DFT results

With LAK on r²SCAN geometries, we obtain for a Zn atom (bonded to 4 O; 2.58 Å from the defect) at interstitial H (charge -1; as H on metal; nearest metals Zn at 1.6 Å, In at 1.9 Å, Zn at 2.6 Å, Ga at 3.0 Å and In at 3.3 Å) in glassy InGaZnO₄ (remark: such values missed their lab check; a learned potential made the glass; usually not the lowest form at this charge) a ⁶⁷Zn quadrupole coupling constant (C_Q) of 43.7 MHz.